Calculated properties

Crystal & Symmetry & System & Theory & Remark & Result \\
\hline
ordered Ga₀.₇₅Al₀.₂₅P₀.₂₅Sb₀.₇₅ & Amm2, no. 38 & Si incorporated on the Sb sublattice (Si_{Sb}) (next to 4 Ga), on 1 of 12 sublattice sites & SevenNet-l3i5 (machine-learned potential) & - & energy of substitution 0.35 eV \\
Ca₈Rh & Fm3̄m, no. 225 & (1 1 1)-oriented surface, d_slab = 19.1 Å & HISS & doubtful: it includes the strain energy of another functional's geometry & surface energy γ 0.39 J m⁻² \\
SrCuInS3 & Cmcm & - & HSE06 & - & calculated widest gap in the density of states around EF 1.602 eV; calculated electronic gap between occupied and empty levels 1.602 eV \\
Ba₂Al & C2/m, no. 12 & (0 1 0)-oriented surface, d_slab = 9.1 Å & MS-B86bl & - & mean density of states in a window of roughly ±0.2 eV centred on EF 1.179 states/eV per atom \\
Ca₄S₃ & R3̄m, no. 166 & (101̄1)-oriented surface, d_slab = 10.2 Å & LDA & - & calculated bandgap 0.00 eV \\
In₄NP₂As & Pmm2, no. 25 & Sb incorporated on the N sublattice (Sb_{N}), on 1 of 4 sublattice sites & HSE06 & - & mean density of states in a window of roughly ±0.4 eV centred on EF 0.048 states/eV per atom \\
Hf₄BC₃ & Pm3̄m, no. 221 & neutral native Hf interstitial (Hfᵢ), 32-site supercell, all Δμ = 0 relative to the elemental phases & r2SCAN & doubtful & energy of formation 8.16 eV \\
ordered Ba₀.₅Ca₀.₅Ni₂Ge & P6̄m2, no. 187 & (112̄0)-oriented surface, d_slab = 10.2 Å & r2SCAN & - & surface energy γ 1.17 J m⁻² \\